Simulation summary

Task: estimate the DFT-HSE06 result for TiSiO4 (Cmmm, No. 65) (at 5 gigapascals).
Answer: theoretical direct band gap 2.688 eV